Compound; Space group; Case; Method; Remark; Isotropic ¹⁷⁷Hf hyperfine coupling a [MHz]; Axial ¹⁷⁷Hf hyperfine coupling b (A∥ = a + 2b) [MHz]
monoclinic HfO2; P21/c; S on O's site next to S on O's site, charge +1, spin 1/2, on the O site with 3 Hf at a mean 2.08 Å and the O site with 3 Hf at a mean 2.08 Å, about C1 symmetry, nucleus: Hf with 6 O at 2.04 to 2.26 Å and 1 S at 2.60 Å, 2.6 Å from the atom with the most spin; DD-PBE0 on HSE06 geometries; "this charge is never the stable one; the isotropic part lacks core polarization"; -6.55; -0.30